DFT results

HSE06 hybrid DFT run on Cd5Zn5S8Te2 (P1), In_Cd (site 5 of 5), 1/10 substitution finished: computed maximum gap around the Fermi energy = 1.173 eV, computed electronic gap between occupied and empty levels = 0.000 eV
HSE06 hybrid DFT run on Y2Si3Ge3 (C2/m) finished: computed band gap = 0.0 eV